{"compound": "gas-phase reaction Pd(hfac)2 → Pd(hfac) + hfac", "system": "hfac: hexafluoroacetylacetonato", "method": "PBE0-D3(BJ)", "r(Pd-O), leaving ligand, reactant geometry [Å]": 1.975, "sum of Wiberg-Mayer bond orders to the leaving ligand": 0.80, "net Bader charge on the leaving group in the reactant [e]": -0.52, "non-ZPE-corrected dissociation energy to fragments in their unrelaxed geometries [kJ/mol]": 400}